K2SrCl4 in I-42d / r2SCAN / volume per atom: 27.5 Å^3/atom
CsSn2 in P-3m1 / PBE / E_f: -0.20 eV per atom
TaPt5Si in P4/mmm / r2SCAN / crystallographic density Dx: 18.09 g/cm3 / ΔE vs. competing phases: 29 meV atom⁻¹ / cohesive energy: 6.60 eV per atom / total density of states (TDOS) at EF: 0.61 per eV per atom
Ir3ZnB2 in Pmmm / r2SCAN / volume per atom: 11.8 Å^3/atom
TaVO5 in Pnma / r2SCAN / G: 48 GPa / Young's modulus: 127 GPa
LaRhSi(210) in P2_13 / r2SCAN+rVV10 / surface energy γ: 1.53 J/m2
Rh3In5Sn2(010) in Fmmm, a different cut / r2SCAN / surface energy γ: 1.01 J/m2
elpasolite Na2LiAlH6 / r2SCAN / volume per atom: 9.6 Å^3/atom
RbAgCl2 in R-3m / r2SCAN+rVV10 / E_f: -1.33 eV per atom
K4Na5Lu9O18 in P31m / r2SCAN / volume per atom: 14.1 Å^3/atom
Mg in Al6Ga30N36 / VASP (HSE06 on PBE+U geometries) / Et − Ev: 0.4177 eV / log₁₀ Cp: -4.61 cm³/s / temperature of the DLTS peak: 168 K / radiative electron capture coefficient: 0.715 10⁻¹³ cm³/s
Pb4Ta2O9 in P3 / r2SCAN / magnetic moment per atom: 0.00 μ_B/atom
Co2Ni3Al4 in I4/mmm / r2SCAN / E_f: -0.54 eV per atom
TiNiBi in F-43m, (111) surface / r2SCAN+rVV10 / surface energy γ: 1.08 J/m2
delafossite SmCuO2(01-12) / the study of adsorption in HSE06 (starting from r2SCAN's structures) / CO adsorption energy (HSE06): -0.21 eV
MgAgAs-type YAuPb / HSE06 / calculated band gap: 0.00 eV
H2N–Si–O–Si–Cl dimers / PBE / E_strain + E_steric: 0.11 eV per dimer
Li3AgCl4 in Cm / DD-RSH-CAM with spin-orbit coupling / calculated band gap: 7.66 eV
SrZnO2 in Pnma / r2SCAN / E_f: -2.33 eV per atom
PbSb2O6 in P-31m / r2SCAN / me*: 0.44 mₑ
LaRu2Si2 in I4/mmm / r2SCAN / volume per atom: 17.9 Å^3/atom
tetragonal BiOI / r2SCAN+D4 / crystallographic density Dx: 7.83 g/cm3 / ΔE vs. competing phases: -35 meV atom⁻¹; vs observed: density 7.92 g/cm³
Ba2CuO2Br in R-3m / DD-r2SCANH with spin-orbit coupling / Eg^dir − Eg (DD-r2SCANH): 0.00 eV
Zr4Cu7Ga4 in P-43m, interstitial He / r2SCAN / binding energy of an extra helium atom to the host lattice: -1.74 eV / effective volume of one added helium atom: 4.0 Å³ / change in total magnetic moment of the cell on adding one He atom: 0.00 Bohr magnetons
GeW6Mo12Se36 in P-3m1 / r2SCAN+rVV10 / volume per atom: 21.1 Å^3/atom
ThCoP in Pnma / r2SCAN / E_f: -0.95 eV per atom
RbLiWO4 in I-4 / r2SCAN / electron self-trapping energy: 0.96 eV / depth of the electron polaron state below the conduction band minimum: 2.46 eV / energy level below the CBM of an electron self-trapped on W: 2.46 eV
Rb2Sn2O3 in R-3m / HSE06 / calculated band gap: 1.74 eV
Rb2YbI2Cl2 in I4/mmm, (116) surface / r2SCAN+rVV10 (remark: perhaps lowered by a distortion) / surface energy γ: 0.39 J/m2
knock-on displacement of Cd in GaAs at a strain of −1% / VASP (LDA) / TDE: 8.49 eV / return barrier: 0.380 eV / pair relaxation volume: -9.58 Å³
Pd4Tl in I4/m / r2SCAN / volume per atom: 16.2 Å^3/atom
MgMnAu5Zn3 in R3m / r2SCAN / E_f: -0.31 eV per atom